Computed values

ordered Cd0.125Zn0.875Te (P3m1), V_Te⁰ center (site 4 of 8), supercell of 48 atoms by HISS → calculated width of the largest electronic gap close to EF 2.149 eV, calculated HOMO-LUMO gap 2.149 eV
scandium zirconium selenide (ScZr4Se8) (R-3m), V_Se⁰ center (3-fold site), 26-atom simulation cell, with respect to the elemental phases by DFT-PBEsol → E_form 3.6 eV
Ca6MgGa intermetallic (I4/mmm), Ca_i⁰ center, 32-atom simulation cell, with respect to the elemental phases by DFT-HSE06 (remark: doubtful: it includes the strain energy of another functional's geometry) → E_form 1.3 eV
C2NTe3Y6 (C2/m) by DFT-PBEsol → B0 97 GPa
thallium fluoride (TlF), (010)-oriented film, ~9 Å thick by DFT-PBEsol → CBM depth below vacuum 2.8 eV
BiNSr3 (P63/mmc), P_N center, substituted fraction x = 1/6 by DFT-HSE06 (remark: doubtful: it includes the strain energy of another functional's geometry) → energy of substitution 0.3 eV
scandium manganese lead silicide (Sc4Mn4Pb3Si) (I4mm) by r2SCAN+rVV10 → calculated band-gap energy 0.0 eV
iron ruthenium phosphide (FeRu3P4) (C2) by DFT-PBEsol → atomic volume 13 Å³/atom
TiRh2Al3 (P4/mmm), (110) surface, 4.2 Å film by r2SCAN+SOC → WF 4.5 eV
BaHNSr (Cm) by MACE-MPA-0 (machine-learned potential) → formation energy from the elements -0.6 eV atom⁻¹
Pd7In (I4/mmm), (100) surface, 3.9 Å film by DFT-PBEsol → γ_surf 1.8 J/m2
Co5Ni2Ga intermetallic (Amm2), Si_Ga center, substituted fraction x = 1/4 by DFT-r2SCAN → DOS near EF (about ±0.4 eV) 0.777 states/eV per atom, spin polarization ratio near the Fermi energy -59.23 %, net spin magnetisation per cell 38.45 Bohr magnetons, highest spin magnetic moment among all atomic sites 1.979 Bohr magnetons